Relaxed structures from a DFT study of a free-standing (110) film of 6 cation layers cut from tetragonal (P42/nmc) ZrO2; indexed on a 3.6 × 3.6 × 5.2 Å cell, with 1 × (O replaced by 2 F) on each face per 26 Å² cell

They can include metastable forms, forms that only their symmetry keeps from distorting, and reference structures, such as a clean host or a free molecule. Many lattices were held, and may come from another functional. Learned potentials proposed many of the starting structures, and made any amorphous part.

A film (4 F, 22 O and 12 Zr atoms), relaxed in r2SCAN+rVV10:
38
Lattice="5.0837 0 0 0 5.2038 0 0 0 29.8" pbc="T T F"
F 3.726 2.428 6.982
O 1.164 2.662 7.233
F 3.526 4.953 7.531
Zr 2.299 1.391 8.132
Zr 4.899 3.522 8.374
O 0.952 0.005 8.771
O 3.761 2.008 9.485
O 1.24 2.413 9.79
O 4.026 4.43 10.209
Zr 0.166 0.799 10.691
Zr 2.75 3.128 11.133
O 1.526 4.761 11.529
O 3.835 1.534 12.105
O 1.262 1.968 12.408
O 3.558 3.966 12.919
Zr 2.331 0.392 13.362
Zr 4.882 2.669 13.779
O 1.007 4.304 14.206
O 3.797 1.087 14.752
O 1.287 1.517 15.048
O 4.077 3.503 15.594
Zr 0.202 5.139 16.021
Zr 2.753 2.212 16.438
O 1.526 3.842 16.881
O 3.822 0.636 17.392
O 1.249 1.07 17.695
O 3.558 3.047 18.27
Zr 2.334 4.68 18.667
Zr 4.919 1.805 19.109
O 1.058 3.378 19.591
O 3.844 0.191 20.01
O 1.323 0.596 20.315
O 4.132 2.599 21.029
Zr 0.184 4.286 21.426
Zr 2.785 1.213 21.668
F 1.558 2.855 22.269
O 3.92 5.146 22.567
F 1.357 0.176 22.818
